First-principles data

tetragonal Ag2GaAlS4 (No. 82), (001)-plane biaxial strain: +2.4% by DFT (PBE) => theoretical VBM–CBM gap 1.47 eV
orthorhombic W2Ni3B5 (No. 44) by DFT (PBE) => maximum spin magnetic moment on a single atom 0.000 μB